Simulation summary

According to r2SCAN+rVV10, C7H8CuIN2O (space group P-1) has a conduction-band density-of-states effective mass of 5.8 m₀, an effective density of states for electrons at T = 300 K of 3.5e+20 per cm³, an energy separation to the next conduction band of 0.34 eV, a mh of 21 m₀, a valence-band density-of-states effective mass of 13 m₀ and a VB effective density of states at 300 K of 1.2e+21 per cm³.
At the r²SCAN level, Ba(PF6)F (space group P-1) shows a conduction-band density-of-states effective mass of 0.63 m₀, an effective density of states for electrons at T = 300 K of 1.2e+19 per cm³, an energy separation to the next conduction band of 0.99 eV, a mh of 3.7 m₀, a valence-band density-of-states effective mass of 11 m₀ and a VB effective density of states at 300 K of 9.4e+20 per cm³.
At the r2SCAN+rVV10 level, C14H11EuN2O11 (space group P-1) shows a conduction-band density-of-states effective mass of 14 m₀, an effective density of states for electrons at T = 300 K of 1.3e+21 per cm³, an energy distance to the next-lowest conduction band with the same spin orientation of 0.01 eV, a ΔE from CBM to opposite-spin CBM of 2.21 eV, a mh of 25 m₀ and a valence-band density-of-states effective mass of 7.3 m₀.
According to r²SCAN, Ba2OsO5(OH) (space group Cm) has a conduction-band density-of-states effective mass of 2.6 m₀, an effective density of states for electrons at T = 300 K of 1e+20 per cm³, an energy distance to the next-lowest conduction band with the same spin orientation of 0.32 eV, a mh of 7.1 m₀, a valence-band density-of-states effective mass of 7.7 m₀ and a VB effective density of states at 300 K of 5.4e+20 per cm³.
According to r²SCAN, Ca2YRuO6 (space group Pc) has a conduction-band density-of-states effective mass of 9.1 m₀, an effective density of states for electrons at T = 300 K of 6.9e+20 per cm³, an energy distance to the next-lowest conduction band with the same spin orientation of 0.00 eV, a mh of 12 m₀, a valence-band density-of-states effective mass of 11 m₀ and a VB effective density of states at 300 K of 9.1e+20 per cm³.
According to r2SCAN+rVV10, Cs2AgYI6 (space group Fm-3m) has a conduction-band density-of-states effective mass of 0.94 m₀, an effective density of states for electrons at T = 300 K of 2.3e+19 per cm³, an energy separation to the next conduction band of 0.15 eV, a mh of 0.68 m₀, a valence-band density-of-states effective mass of 5.4 m₀ and a VB effective density of states at 300 K of 3.1e+20 per cm³.
At the r2SCAN+rVV10 level, C2H12GaN2O11P3 (space group Cc) shows a conduction-band density-of-states effective mass of 0.81 m₀, an effective density of states for electrons at T = 300 K of 1.8e+19 per cm³, an energy separation to the next conduction band of 1.08 eV, a mh of 13 m₀, a valence-band density-of-states effective mass of 13 m₀ and a VB effective density of states at 300 K of 1.2e+21 per cm³.
At the r2SCAN+U+rVV10 level, CsWCl6 (space group R-3) shows a conduction-band density-of-states effective mass of 16 m₀, an effective density of states for electrons at T = 300 K of 1.6e+21 per cm³, an energy distance to the next-lowest conduction band with the same spin orientation of 0.00 eV, a mh of 41 m₀, a valence-band density-of-states effective mass of 18 m₀ and a VB effective density of states at 300 K of 1.9e+21 per cm³.
At the r²SCAN level, Tl2PdF4 (space group C2/m) shows a conduction-band density-of-states effective mass of 6.8 m₀, an effective density of states for electrons at T = 300 K of 4.5e+20 per cm³, an energy separation to the next conduction band of 1.87 eV, a mh of 1.6 m₀, a valence-band density-of-states effective mass of 1.6 m₀ and a VB effective density of states at 300 K of 5e+19 per cm³.
At the r2SCAN+rVV10 level, Sr2BiSbS5 (space group Cmc2_1) shows a conduction-band density-of-states effective mass of 0.43 m₀, an effective density of states for electrons at T = 300 K of 7e+18 per cm³, an energy separation to the next conduction band of 0.31 eV, a mh of 0.62 m₀, a valence-band density-of-states effective mass of 1.6 m₀ and a VB effective density of states at 300 K of 4.8e+19 per cm³.
According to r2SCAN+U, NiV5(PO4)6 (space group P1) has a conduction-band density-of-states effective mass of 13 m₀, an effective density of states for electrons at T = 300 K of 1.1e+21 per cm³, an energy distance to the next-lowest conduction band with the same spin orientation of 0.52 eV, a ΔE from CBM to opposite-spin CBM of 0.23 eV, a mh of 23 m₀ and a valence-band density-of-states effective mass of 8.7 m₀.
At the r2SCAN+U+rVV10 level, BaMnH2Cl8 (space group C2/m) shows a conduction-band density-of-states effective mass of 20 m₀, an effective density of states for electrons at T = 300 K of 2.3e+21 per cm³, an energy distance to the next-lowest conduction band with the same spin orientation of 0.11 eV, a mh of 2.5 m₀, a valence-band density-of-states effective mass of 6.4 m₀ and a VB effective density of states at 300 K of 4.1e+20 per cm³.
At the r2SCAN+rVV10 level, C13H11CuN3O6 (space group P-1) shows a conduction-band density-of-states effective mass of 14 m₀, an effective density of states for electrons at T = 300 K of 1.4e+21 per cm³, an energy distance to the next-lowest conduction band with the same spin orientation of 0.00 eV, a ΔE from CBM to opposite-spin CBM of 0.64 eV, a mh of 36 m₀ and a valence-band density-of-states effective mass of 9.8 m₀.
According to r²SCAN, UTiO5 (space group C2/c) has a conduction-band density-of-states effective mass of 19 m₀, an effective density of states for electrons at T = 300 K of 2.1e+21 per cm³, an energy separation to the next conduction band of 0.00 eV, a mh of 1.8 m₀, a valence-band density-of-states effective mass of 6.2 m₀ and a VB effective density of states at 300 K of 3.9e+20 per cm³.
According to r2SCAN+rVV10, BaYAgTe3 (space group Cmcm) has a conduction-band density-of-states effective mass of 0.68 m₀, an effective density of states for electrons at T = 300 K of 1.4e+19 per cm³, an energy separation to the next conduction band of 0.22 eV, a mh of 0.45 m₀, a valence-band density-of-states effective mass of 0.50 m₀ and a VB effective density of states at 300 K of 9e+18 per cm³.
At the r2SCAN+U+rVV10 level, CsHgCrBr6 (space group P312) shows a conduction-band density-of-states effective mass of 12 m₀, an effective density of states for electrons at T = 300 K of 9.9e+20 per cm³, an energy distance to the next-lowest conduction band with the same spin orientation of 0.01 eV, a mh of 8.5 m₀, a valence-band density-of-states effective mass of 13 m₀ and a VB effective density of states at 300 K of 1.2e+21 per cm³.
According to r²SCAN, corundum-type Tm2S3 has a conduction-band density-of-states effective mass of 4.2 m₀, an effective density of states for electrons at T = 300 K of 2.2e+20 per cm³, an energy separation to the next conduction band of 0.00 eV, a mh of 1.2 m₀, a valence-band density-of-states effective mass of 1.3 m₀ and a VB effective density of states at 300 K of 3.8e+19 per cm³.
At the r2SCAN+rVV10 level, Pb3SnTe4 (space group Pm-3m) shows a conduction-band density-of-states effective mass of 0.37 m₀, an effective density of states for electrons at T = 300 K of 5.7e+18 per cm³, an energy separation to the next conduction band of 0.00 eV, a mh of 0.044 m₀, a valence-band density-of-states effective mass of 0.037 m₀ and a VB effective density of states at 300 K of 1.7e+17 per cm³.
At the r2SCAN+rVV10 level, C2H6O2N4 (space group P2_1/c) shows a conduction-band density-of-states effective mass of 2.7 m₀, an effective density of states for electrons at T = 300 K of 1.1e+20 per cm³, an energy separation to the next conduction band of 0.00 eV, a mh of 3.4 m₀, a valence-band density-of-states effective mass of 4.0 m₀ and a VB effective density of states at 300 K of 2e+20 per cm³.
At the r2SCAN+rVV10 level, RbGe2SiP3 (space group Pmc2_1) shows a conduction-band density-of-states effective mass of 0.46 m₀, an effective density of states for electrons at T = 300 K of 7.9e+18 per cm³, an energy separation to the next conduction band of 0.92 eV, a mh of 1.2 m₀, a valence-band density-of-states effective mass of 2.3 m₀ and a VB effective density of states at 300 K of 8.7e+19 per cm³.
According to r2SCAN+rVV10, Rb3Tm2Cu4Br13 (space group Pn-3) has a conduction-band density-of-states effective mass of 0.39 m₀, an effective density of states for electrons at T = 300 K of 6.1e+18 per cm³, an energy separation to the next conduction band of 0.28 eV, a mh of 12 m₀, a valence-band density-of-states effective mass of 12 m₀ and a VB effective density of states at 300 K of 1.1e+21 per cm³.
According to r2SCAN+U, AlVAsO6 (space group P4_2nm) has a conduction-band density-of-states effective mass of 7.0 m₀, an effective density of states for electrons at T = 300 K of 4.7e+20 per cm³, an energy distance to the next-lowest conduction band with the same spin orientation of 0.22 eV, a mh of 11 m₀, a valence-band density-of-states effective mass of 15 m₀ and a VB effective density of states at 300 K of 1.4e+21 per cm³.
At the r2SCAN+rVV10 level, C5H4CoNO3P (space group P2_1/c) shows a conduction-band density-of-states effective mass of 3.3 m₀, an effective density of states for electrons at T = 300 K of 1.5e+20 per cm³, an energy distance to the next-lowest conduction band with the same spin orientation of 0.06 eV, a ΔE from CBM to opposite-spin CBM of 0.13 eV, a mh of 30 m₀ and a valence-band density-of-states effective mass of 10 m₀.
According to r2SCAN+rVV10, C13H16N4O3 (space group P-1) has a conduction-band density-of-states effective mass of 6.0 m₀, an effective density of states for electrons at T = 300 K of 3.7e+20 per cm³, an energy separation to the next conduction band of 0.18 eV, a mh of 27 m₀, a valence-band density-of-states effective mass of 12 m₀ and a VB effective density of states at 300 K of 1e+21 per cm³.
At the r2SCAN+rVV10 level, Rb5AuSb2 (space group R-3m) shows a conduction-band density-of-states effective mass of 0.22 m₀, an effective density of states for electrons at T = 300 K of 2.6e+18 per cm³, an energy separation to the next conduction band of 1.06 eV, a mh of 1.7 m₀, a valence-band density-of-states effective mass of 4.8 m₀ and a VB effective density of states at 300 K of 2.6e+20 per cm³.
At the r²SCAN level, ScNbO4 (space group C2/m) shows a conduction-band density-of-states effective mass of 1.2 m₀, an effective density of states for electrons at T = 300 K of 3.3e+19 per cm³, an energy separation to the next conduction band of 0.58 eV, a mh of 9.1 m₀, a valence-band density-of-states effective mass of 18 m₀ and a VB effective density of states at 300 K of 1.8e+21 per cm³.
According to r²SCAN, CaFeOS (space group P6_3mc) has a conduction-band density-of-states effective mass of 2.1 m₀, an effective density of states for electrons at T = 300 K of 7.5e+19 per cm³, an energy distance to the next-lowest conduction band with the same spin orientation of 0.00 eV, a mh of 8.4 m₀, a valence-band density-of-states effective mass of 6.9 m₀ and a VB effective density of states at 300 K of 4.5e+20 per cm³.
At the r2SCAN+rVV10 level, C20H14I2N4O2 (space group P-1) shows a conduction-band density-of-states effective mass of 3.1 m₀, an effective density of states for electrons at T = 300 K of 1.4e+20 per cm³, an energy separation to the next conduction band of 0.23 eV, a mh of 2.2 m₀, a valence-band density-of-states effective mass of 5.1 m₀ and a VB effective density of states at 300 K of 2.9e+20 per cm³.
According to r²SCAN, SrCu2GeS4 (space group Pmn21) has a conduction-band density-of-states effective mass of 0.24 m₀, an effective density of states for electrons at T = 300 K of 2.9e+18 per cm³, an energy separation to the next conduction band of 0.71 eV, a mh of 1.2 m₀, a valence-band density-of-states effective mass of 1.5 m₀ and a VB effective density of states at 300 K of 4.7e+19 per cm³.
According to r2SCAN+rVV10, TlYS2 (space group R-3m) has a conduction-band density-of-states effective mass of 2.2 m₀, an effective density of states for electrons at T = 300 K of 8.2e+19 per cm³, an energy separation to the next conduction band of 0.11 eV, a mh of 0.37 m₀, a valence-band density-of-states effective mass of 0.41 m₀ and a VB effective density of states at 300 K of 6.5e+18 per cm³.
According to r2SCAN+rVV10, Rb2PaI5Cl (space group I4mm) has a conduction-band density-of-states effective mass of 15 m₀, an effective density of states for electrons at T = 300 K of 1.5e+21 per cm³, an energy distance to the next-lowest conduction band with the same spin orientation of 0.00 eV, a valence-band density-of-states effective mass of 20 m₀, a VB effective density of states at 300 K of 2.3e+21 per cm³ and a splitting between the top valence band and the next same-spin band of 1.43 eV.
According to r2SCAN+rVV10, LiInSn2Br6 (space group R3) has a conduction-band density-of-states effective mass of 0.77 m₀, an effective density of states for electrons at T = 300 K of 1.7e+19 per cm³, an energy separation to the next conduction band of 0.03 eV, a mh of 0.47 m₀, a valence-band density-of-states effective mass of 0.44 m₀ and a VB effective density of states at 300 K of 7.3e+18 per cm³.